DFT results

Within r²SCAN+rVV10, the reaction Ge2H6 → GeH2(GeH3)* + H* (opening one of the surface's Si-O bonds) on dried a-SiO₂ with strained, exposed Si sites and 1.4 free OH/nm² (1.45 nm² surface unit cell) (remark: one patch of a glass that a learned potential made; the slab has a lower form) is found to have a net Bader charge of the reacting O atom at the TS of -1.58 e, a net Bader charge of the reacting Si atom at the TS of 3.26 e, a net Bader charge of the reacting Ge atom at the TS of 1.11 e and a net Bader charge of the reacting H atom at the TS of -0.66 e.
iridium (#225) (uniaxial tension along [100] superimposed on a constant hydrostatic pressure of 8 GPa, other stress components relaxed, stress and strain relative to the hydrostatic state) was studied in r²SCAN (remark: past the first instability in r2SCAN), where its true stress at 27.5% tensile strain equals 57.2 GPa, its true stress at 30% tensile strain equals 56.5 GPa and its true stress at 32.5% tensile strain equals 55.2 GPa.